Computed values

Cu5Sb4Te5 (Imm2), (100) face, slab: large by RPBE → DFT (RPBE) adsorption energy for F* 0.47 eV
Pd3Cu4 (R-3m), slab: large by RPBE → DFT (RPBE) adsorption energy for F* 0.29 eV
L12 CuNi3, (111) face, slab: large by RPBE → DFT (RPBE) adsorption energy for F* 0.03 eV
Zr2YN3 (P-3m1), (01-12) face, slab: large by RPBE → DFT (RPBE) adsorption energy for F* -2.22 eV